Y5GaS4 [I4/m] / r²SCAN / r2SCAN λ⟨ω²⟩ with spin-orbit correction where applied 147 meV² / r2SCAN logarithmically averaged phonon energy ħω_log, with the spin-orbit coupling correction if any 19.6 meV
Zr₅As₂Te₄ [R-3m] / Eliashberg theory (on r2SCAN's linear response, with PBEsol's spin-orbit correction) / r2SCAN λ⟨ω²⟩ with spin-orbit correction where applied 120 meV² / r2SCAN logarithmically averaged phonon energy ħω_log, with the spin-orbit coupling correction if any 14.3 meV
NiHo₂Si [P2₁/m] / r²SCAN / r2SCAN λ⟨ω²⟩ with spin-orbit correction where applied 70 meV² / r2SCAN logarithmically averaged phonon energy ħω_log, with the spin-orbit coupling correction if any 12.6 meV
Y4N3 [R-3m] / r²SCAN / r2SCAN λ⟨ω²⟩ with spin-orbit correction where applied 284 meV² / r2SCAN logarithmically averaged phonon energy ħω_log, with the spin-orbit coupling correction if any 30.4 meV
Bi₄AgBa₂Li₃ [P-4m2] / Eliashberg theory (on r2SCAN's linear response, with PBEsol's spin-orbit correction) / r2SCAN λ⟨ω²⟩ with spin-orbit correction where applied 77 meV² / r2SCAN logarithmically averaged phonon energy ħω_log, with the spin-orbit coupling correction if any 7.9 meV
MgZr2Ga2 [P4/mbm] / r²SCAN / r2SCAN λ⟨ω²⟩ with spin-orbit correction where applied 104 meV² / ω_log 16.0 meV
In₆Cu₆Ca [Immm] / r²SCAN / r2SCAN λ⟨ω²⟩ with spin-orbit correction where applied 63 meV² / r2SCAN logarithmically averaged phonon energy ħω_log, with the spin-orbit coupling correction if any 12.4 meV / thermodynamic critical field Hc at 0 K 0 mT
BaNb4O6 [P4/mmm] / r²SCAN / r2SCAN λ⟨ω²⟩ with spin-orbit correction where applied 352 meV² / r2SCAN logarithmically averaged phonon energy ħω_log, with the spin-orbit coupling correction if any 29.5 meV
Sc₅S₇ [C2/m] / r²SCAN / r2SCAN λ⟨ω²⟩ with spin-orbit correction where applied 194 meV² / ω_log 24.5 meV
SnGaO₂ [R-3m] / Eliashberg theory (on r2SCAN's linear response, with PBEsol's spin-orbit correction) / r2SCAN λ⟨ω²⟩ with spin-orbit correction where applied 227 meV² / r2SCAN logarithmically averaged phonon energy ħω_log, with the spin-orbit coupling correction if any 15.7 meV
B27 HfB / Eliashberg theory (on r2SCAN's linear response, with PBEsol's spin-orbit correction) / r2SCAN λ⟨ω²⟩ with spin-orbit correction where applied 476 meV² / ω_log 24.9 meV
Nb₂C [P-3m1] / r²SCAN / r2SCAN λ⟨ω²⟩ with spin-orbit correction where applied 241 meV² / ω_log 21.6 meV
Sn₄As₃ [R-3m] / Eliashberg theory (on r2SCAN's linear response, with PBEsol's spin-orbit correction) / r2SCAN λ⟨ω²⟩ with spin-orbit correction where applied 93 meV² / r2SCAN logarithmically averaged phonon energy ħω_log, with the spin-orbit coupling correction if any 11.3 meV
PdBa₃Na₂ [Cmmm] / r²SCAN / r2SCAN λ⟨ω²⟩ with spin-orbit correction where applied 12 meV² / r2SCAN logarithmically averaged phonon energy ħω_log, with the spin-orbit coupling correction if any 4.3 meV
PbTh₂C [R-3m] / Eliashberg theory (on r2SCAN's linear response, with PBEsol's spin-orbit correction) / r2SCAN λ⟨ω²⟩ with spin-orbit correction where applied 243 meV² / r2SCAN logarithmically averaged phonon energy ħω_log, with the spin-orbit coupling correction if any 8.0 meV
PtScSi [Pnma] / Eliashberg theory (on r2SCAN's linear response, with PBEsol's spin-orbit correction) / r2SCAN λ⟨ω²⟩ with spin-orbit correction where applied 182 meV² / r2SCAN logarithmically averaged phonon energy ħω_log, with the spin-orbit coupling correction if any 16.4 meV
GaV₄C₃ [P6₃/mmc] / r²SCAN / r2SCAN λ⟨ω²⟩ with spin-orbit correction where applied 473 meV² / r2SCAN logarithmically averaged phonon energy ħω_log, with the spin-orbit coupling correction if any 35.3 meV
CuIrLa [Imma] / Eliashberg theory (on r2SCAN's linear response, with PBEsol's spin-orbit correction) / r2SCAN λ⟨ω²⟩ with spin-orbit correction where applied 56 meV² / r2SCAN logarithmically averaged phonon energy ħω_log, with the spin-orbit coupling correction if any 9.3 meV
Sc₅Si₆ [Cmmm] / r²SCAN / r2SCAN λ⟨ω²⟩ with spin-orbit correction where applied 228 meV² / r2SCAN logarithmically averaged phonon energy ħω_log, with the spin-orbit coupling correction if any 26.3 meV
Pt₃Te₈ [R-3] / Eliashberg theory (on r2SCAN's linear response, with PBEsol's spin-orbit correction) / r2SCAN λ⟨ω²⟩ with spin-orbit correction where applied 56 meV² / r2SCAN logarithmically averaged phonon energy ħω_log, with the spin-orbit coupling correction if any 8.9 meV
SnP₃ [R-3m] / Eliashberg theory (on r2SCAN's linear response, with PBEsol's spin-orbit correction) / r2SCAN λ⟨ω²⟩ with spin-orbit correction where applied 225 meV² / r2SCAN logarithmically averaged phonon energy ħω_log, with the spin-orbit coupling correction if any 17.7 meV
Pd₃Ca₂ [Immm] / r²SCAN / r2SCAN λ⟨ω²⟩ with spin-orbit correction where applied 31 meV² / r2SCAN logarithmically averaged phonon energy ħω_log, with the spin-orbit coupling correction if any 11.5 meV
GaY₃Se₂ [Immm] / r²SCAN / r2SCAN λ⟨ω²⟩ with spin-orbit correction where applied 51 meV² / ω_log 16.4 meV
Sc3MgRh2 [P4/mmm] / r²SCAN / r2SCAN λ⟨ω²⟩ with spin-orbit correction where applied 88 meV² / ω_log 17.4 meV